Simulation summary

monoclinic ZnGaInO$_4$ in P2/m, No. 10, Zn-on-Ga antisite defect, Ga and Zn ordered in rows, charge -1, atom: Zn with 5 O at 1.98 to 2.33 Å, part of the defect / HSE06 ΔSCF on r2SCAN geometries (remark: such values missed their lab check, which had only other elements) / Zn 2p binding energy shift with respect to the pristine bulk -0.60 eV